Calculated properties

WC run on ordered LaSb0.25P0.75 (space group Pm-3m, cubic) (remark: doubtful: it includes the strain energy of another functional's geometry) finished: ΔH_mix relative to LaP (Fm-3m) and LaSb (Fm-3m) = 73.34 meV per atom